Simulation summary

## alpha-quartz germanium oxide, substitutional Hf on the Ge site, charge +1, spin 1/2, about C1 symmetry, nucleus: Ge with 4 O at 1.73 to 1.76 Å, 3.59 Å from the atom with the most spin
PBEsol on HSE06 geometries results
nuclear quadrupole coupling constant C_Q of ⁷³Ge: -14.7 MHz
spin-up minus spin-down electron count in the atom's Voronoi cell: -0.001 electrons